InGaZnO4 in a low-density amorphous state at 5.53 g/cm³, H atom (neighbours Zn at 1.69 Å (which has 3 O), In at 2.21 Å (5 O); nearest O at 2.69 and 2.71 Å) at an O vacancy holding one H (charge 0; as H on metal; the missing O was bonded to 1 In, 1 Ga and 1 Zn; nearest metals Zn at 1.8 Å, In at 2.4 Å, Ga at 2.8 Å, In at 3.2 Å and Zn at 3.4 Å) by r2SCAN (remark: not checked against measurements; a learned potential made the glass; it may ionize in a larger cell; this form is never the stable one in HSE06) -> ¹H isotropic hyperfine coupling constant 31.8 MHz, principal ¹H hyperfine coupling constant of least magnitude 29.9 MHz, ¹H HFCC (intermediate-magnitude principal component) 30.4 MHz, principal ¹H hyperfine coupling constant of greatest magnitude 35.0 MHz